| compound | symmetry | system | functional | result |
|---|---|---|---|---|
| NaAl3 | P63/mmc | - | r2SCAN | crystallographic density D_x 2.14 g cm⁻³; energy above the lowest-energy combination of other phases 48 meV per atom; cohesive energy per atom 2.92 eV/atom; DOS(E_F) 0.41 per eV per atom |
| CuNi2MnMg2 | Cmcm | - | r2SCAN | maximum local magnetic moment 3.61 μB; spontaneous magnetization 0.59 T; Fermi-level spin polarization magnitude 17 %; E(lowest non-FM order) − E(FM) 59 meV per magnetic atom |
| ScAuS2 | R-3m | substitutional P impurity at the S site (P(S)) | the study of a defect (r2SCAN, against HSE06's band edges) | defect formation energy E_f (E_F at midgap, most favorable chemical potentials) 2.07 eV |
| Ti4SrBa3O12 | I4mm | - | r2SCAN+rVV10 | mean atomic volume 12.6 Å³/atom |